When the (100) face of tetragonal F$_{5}$KNaNbO (space group P4/nmm) (film thickness 6.0 Å) is calculated with hybrid DFT (HSE06), the electron affinity (EA) is 2.69 eV.

We ran HSEsol on a sheet of AcFBrI (space group R3m) (3 layers) and found that its computed E$_{g}$^dir is 4.308 eV and its directionally averaged hole effective mass (harmonic mean) is 0.688 m_e.

When AgCdHgBSe₄ (space group I4̄, No. 82) is calculated with DFT (r2SCAN), the directionally averaged hole effective mass (harmonic mean) is 0.141 m_e, the G$_{VRH}$ is 18.91 GPa, the Hill Young's modulus E$_{H}$ is 51.44 GPa, the elastic constant C$_{11}$ is 79.53 GPa, the elastic constant C$_{12}$ is 51.58 GPa and the elastic constant C$_{13}$ is 52.91 GPa.

We ran MS0 on orthorhombic AuBaSn (space group Imm2) (remark: doubtful: it includes the strain energy of another functional's geometry) and found that its formation energy from the elements is -0.83 eV/atom.